aqueous conversion of [WO2(HPO4)(OH)(H2O)2]⁻ (distorted octahedral, singlet, ligand bound by 1 phosphoryl O, protonated at phosphoryl O) to [WO2(HPO4)(OH)(H2O)]⁻ (octahedral, singlet, ligand bound by 2 phosphoryl O, protonated at phosphoryl O), balanced by liquid water; ligand, in any protonation state: phosphate by LC-ωPBE-D3(BJ)/SMD//B3LYP-D4 with no outer waters (remark: not checked against measurements) → standard Gibbs energy change at 25 °C -7.9 kJ/mol
gas-phase ion-pair formation e⁻ + Ir(C5Me5)(C2H4) → Ir(C2H4)⁺ + C5Me5⁻ + e⁻ by ωB97M-V//ωB97X-D3(BJ) (remark: not checked against measurements) → thermochemical threshold energy at 0 K 10.22 eV
reaction Ru(chd)* → Ru(cyclo[CH2CHCHCHCHCH])* + H* on Al-terminated RuAl(100), chd: 1,3-cyclohexadiene by optB88-vdW//rev-vdW-DF2 (remark: this method puts whole depositions too far uphill) → reaction energy (each species adsorbed separately) 0.20 eV
indium zinc oxide (amorphous, 1 In per 1 Zn), In atom (bonded to 6 O at 2.07 to 2.31 Å) (the lower in coupling of 2 such), non-defective cell, melt-quench realization 2 by HSE06 on r2SCAN geometries (remark: such values missed their lab check, which had only other elements; a learned potential made the glass; the sign means little, as η is near 1) → quadrupole coupling C_Q of ¹¹⁵In -234 MHz
H-covered Ge(110) with one adatom bound to each topmost Ge, etch step (*Ge)(*GeH)2GeH + HCl(g) → (*Ge)(*GeH)GeHCl + *GeH2 (HCl breaking the Ge-Ge chain bond), cell area 1.36 nm² by transition-state theory on RPBE//r2SCAN+rVV10 (remark: r2SCAN+rVV10 missed its lab check on barriers) → log10 of the rate of crossing the barrier in s⁻¹ (from the gas at 1 Torr, per free site, 25 °C) -29.9, log10 of the rate of crossing the barrier in s⁻¹ (from the gas at 1 Torr, per free site, 250 °C) -15.5, log10 of the rate of crossing the barrier in s⁻¹ (from the gas at 1 Torr, per free site, 600 °C) -7.8
W(110) (clean surface), bis(ethylcyclopentadienyl)ruthenium adsorbed on a full inhibitor layer of butanal (bound by butanal → C4H7O* + ½ H2; 4.0 per nm²), less one molecule per cell,, cell footprint 1.48 nm², gas pressure set to 10 Pa by transition-state theory on r2SCAN+rVV10 (remark: not checked against measurements; with estimated vibrations) → log10 of the equilibrium fractional coverage by the intact molecule, ignoring reactions (250 °C) -5.8
gaseous H2CN, name: methaniminyl radical by ωB97M-V//ωB97X-D3(BJ) (remark: not checked against measurements) → vertical ionization energy 10.48 eV, adiabatic ionization energy (the cation is rearranged) 7.39 eV, vertical electron affinity 0.34 eV, anion vertical detachment energy 0.54 eV
elementary step cyclo[C(O)CCHCHCHCHCHCH]* → cyclo[C(O)CCCHCHCHCHCH]* + H* on the Cu(111) surface by optB88-vdW//rev-vdW-DF2 (remark: the same calculation in rev-vdW-DF2 missed its lab check) → activation barrier from the adsorbed reactant 1.50 eV
an O vacancy near the interface of amorphous HfO2 on amorphous InGaZn4O7, 1.8 Å into the amorphous InGaZn4O7 from interface 1, total charge +2, reaction: H in the O vacancy + H on a nearby anion → the vacancy + H2 by HSE06 + transition-state theory with a kT/h prefactor (remark: one path at one site in one model; the reactants have a lower arrangement; not checked against measurements) → log10 of the zero-point-corrected forward rate per second (at 125 °C) 0.6, log10 of the zero-point-corrected forward rate per second (at 400 °C) 5.8
baddeleyite (zirconium oxide), Sb_Zr, direction-averaged, q = +1, n_def = 1e20 cm⁻³, carrier-phonon scattering not included by r2SCAN + T-matrix and Boltzmann transport (remark: this method missed its lab check on dopants that give free carriers; the defect's scattering is probably a little low; the host's anharmonic force constants fit less well than usual) → reduction of the lattice thermal conductivity at 300 K 18 %, added thermal resistivity at 300 K 20 m K/kW
gas-phase ion-pair formation e⁻ + VO(OiPr) → V(OiPr)⁺ + O⁻ + e⁻ by B2GP-PLYP-D3(BJ)//ωB97X-D3(BJ) (remark: not checked against measurements) → thermochemical threshold energy at 0 K 11.52 eV
vapor-phase ligand metathesis of Rh(CH2CHCH2)3 with SiH2Cl2 giving Rh(CH2CHCH2)2Cl and SiH2ClCH2CHCH2 by PW6B95-D3(BJ)//ωB97X-D3(BJ) (remark: not checked against measurements; part of the path wasn't followed, so the barrier may be higher) → activation enthalpy at 298 K (from separated reactants, singlet path) 58.4 kJ/mol
beta-silicon nitride, Si_i, charge -1, spin 1/2, about Cs symmetry, nucleus: N with 3 Si at 1.73 to 1.75 Å, 2.96 Å from the atom with the most spin, mean of 2 alike by r2SCAN on HSE06 geometries → quadrupole coupling eQVzz/h of ¹⁴N -2.47 MHz, net spin on the atom (in its Voronoi cell) 0.029 electrons
free-standing (001) slab of antipolar orthorhombic (Pbca) HfO2 with 6 cation layers, indexing cell: 10.0 × 5.2 × 5.0 Å, in-plane lattice: relaxed, reference area: as cut, surfaces: bare by LDA on r2SCAN+rVV10 geometries (remark: not checked against measurements) → surface energy (mean of both faces) 2.00 J/m², energy relative to the bulk monoclinic (P21/c) phase 571.4 meV per cation, energy of the crystal that it was cut from relative to the bulk monoclinic (P21/c) phase 28.9 meV per cation, magnitude of the difference between its faces' vacuum levels 0.00 eV
a-SiO2 surface with OH coverage of 4.1 nm⁻², etch step (*O)3SiF + CH3F(g) → (*O)2SiF2 + *OCH3 (CH3F breaking the Si-O back bond), cleavage of the 1.63 Å bond of the Si initially coordinated by F at 1.58 Å and O at 1.60, 1.61 and 1.63 Å, cell area 1.45 nm² by r2SCAN+rVV10 (remark: one patch of a glass that a learned potential made; one site of one small amorphous model; the reference surface relaxed to a lower form; the surface is metastable, as it has a lower form) → zero-point correction to the activation barrier (from the adsorbed state) -0.06 eV, zero-point correction to the transition-state energy (relative to the separated reactants) -0.03 eV, zero-point correction to the adsorption energy before reaction 0.03 eV, zero-point correction to the reaction energy (from the separated reactants to the product) 0.04 eV
Ti in place of one N atom in the top plane of the N-terminated ε-TaN(10-11) surface, Ti relaxes off the site by BEEF-vdW on rescaled rev-vdW-DF2 geometries (remark: the same calculation in rev-vdW-DF2 missed its lab check on pure metals; magnetic, but relaxed without spin; reference state: metastable, as a structure with a displaced host atom lies over 1 eV lower) → segregation energy (from the like site 4.8 Å deep, negative if this site is favored) -5.59 eV
fragmentation of an isolated ZrF4(PH3) molecule into ZrF4⁻ and PH3 upon electron attachment by B2GP-PLYP-D3(BJ)//ωB97X-D3(BJ) (remark: not checked against measurements) → thermochemical threshold energy at 0 K -0.09 eV
silicon, Cl_i-C_Si complex, charge +1, C1 symmetry, local vibrational mode: the 3rd highest of 3 by HSE06 at r2SCAN's lattice → harmonic wavenumber (64-site cell, one k-point) 594 cm-1
gas-phase reaction SiH3(NEt2) → SiH3(NHEt) + C2H4 by ωB97M-V//PBE0-D3(BJ) (remark: not checked against measurements) → activation enthalpy at 298 K (one step) 285.7 kJ/mol, Gibbs energy of activation at 298 K and 1 bar (one step) 287 kJ/mol, Gibbs energy of activation at 500 K and 1 bar (one step) 287 kJ/mol, Gibbs energy of activation at 700 K and 1 bar (one step) 287 kJ/mol
an isolated pair of neutral Be and Cl atoms, lowest electronic state found, classical scattering by the repulsive part of the potential, by centre-of-mass energy by scalar-relativistic Hartree-Fock (remark: not checked against measurements) → momentum-transfer cross section (at 100 eV) 1.84 Å², momentum-transfer cross section (at 300 eV) 0.846 Å², momentum-transfer cross section (at 1000 eV) 0.327 Å², momentum-transfer cross section (at 3000 eV) 0.111 Å²
clean NiSi(010) (Pnma setting, b the shortest axis), surface Si atom (bonded to 4 Ni, and to Cl and Ti of the adsorbate; level with the adsorbate-free surface's top heavy atom; one of 2 alike) beside reacted TiCl4 (split into Cl3Ti (on Ni and Si) and Cl (on Si)), adsorbed at an areal density of 0.89/nm² by r2SCAN on r2SCAN+rVV10 geometries (remark: the thin slab distorts; the surface is metastable, as it has a lower form; other products may be lower) → Bader charge of Si (ground state) 0.64 e, Bader charge of Si (with the core hole, counting its charge) -0.04 e, range of the initial-state Si 2p3/2 shifts over the like atoms (highest less lowest) 0.22 eV
amorphous W36Si14N50, without spin, neighbours within 0.45 Å of the summed covalent radii by r2SCAN (remark: a learned potential made the glass) → mean N-Si distance 1.75 Å, mean Si-Si distance 2.46 Å, mean N-W distance 2.11 Å, mean Si-W distance 2.83 Å, mean W-W distance 3.00 Å
Ir(C2H4)2(acac) adsorbed on Ir(111), acac: acetylacetonate by rev-vdW-DF2 (remark: this method missed its lab check on binding energies) → harmonic free energy of adsorption at 10 Pa (200 °C) -0.91 eV, harmonic free energy of adsorption at 10 Pa (300 °C) -0.58 eV, harmonic free energy of adsorption at 10 Pa (400 °C) -0.26 eV
gaseous SnH2(NMe2)⁻, singlet, anion of: (dimethylamido)dihydridotin by ωB97X-D3(BJ) → Hirshfeld charge on the Sn atom -0.15 e, least positive Hirshfeld charge on one lone H on the central Sn -0.19 e, most positive Hirshfeld charge on one lone H on the central Sn -0.18 e, Hirshfeld charge on the dimethylamido ligand -0.47 e